DFT results

We ran GFN1-xTB (tight binding) on TaMo₃Se₈ [Imm2, #44] (remark: doubtful: it relaxed to a cell whose proportions differ from the given one's by over 8%) and found that its density of states within about 0.4 eV of the Fermi level is 0.392 states/eV per atom.